First-principles data

With DFT (r2SCAN), we obtain for RuIn7Mg8F40 (No. 5) a density of 4.23 g/cm³, an energy above competing phases of 37 meV/atom and a cohesive energy of 4.43 eV/atom.